formula; system; theory; remark; energy of the transition state less that on the clean surface, both relative to the gas [eV]
dissociation of adsorbed CH3OH into adsorbed CH2OH and H on N(CH3)2-precovered Mo(110) (4.5 N(CH3)2 per nm²); periodic surface cell of 1.12 square nanometres; RPBE//rev-vdW-DF2; "the layer rearranges into a higher form than its reference, and a lower one may exist; it binds differently on the clean surface"; 0.65
step RuF5* + Al* → RuF4* + AlF* on Ru(0001) with a preadsorbed Al coverage of 13.8 nm⁻²; periodic surface cell of 1.02 square nanometres; RPBE//rev-vdW-DF2; "the barrier may be too high, as the path starts above the reactants' lowest state; further bonds break past the saddle"; -1.02